Task: estimate the r2SCAN with half a core hole result for an O atom (neighbours Ga at 1.85 Å (which has 4 O), Zn at 2.06 Å (5 O), In at 2.18 Å (5 O); 1.74 Å from the defect) at an O vacancy (charge +2; the missing O was bonded to 2 In and 2 Zn; nearest metals In at 2.0 Å, Zn at 2.5 Å, In at 2.6 Å, Zn at 3.1 Å and Zn at 3.3 Å) in a-InGaZnO4 at a low density of 5.53 g/cm³ (1 eV smearing, energy calibration from the experimental ZnO peak position) (remark: not checked against measurements; a learned potential made the glass; includes a lasting rearrangement of the glass).
Answer: X-ray absorption cross-section σ at O K-edge peak 1 of 3 1.35 Mb, O K-edge XAS peak cross-section (peak 2 of 3) 0.60 Mb and absolute height of the 3rd of 3 oxygen K-edge absorption peaks 0.54 Mb